Computed values

Be₂CdZnTe₂Se₂ (space group Cm, monoclinic) by revPBE+D3 => mixing enthalpy with respect to Cm Be₂CdZnTe₄ and Cm Be₂CdZnSe₄ 23.24 meV/atom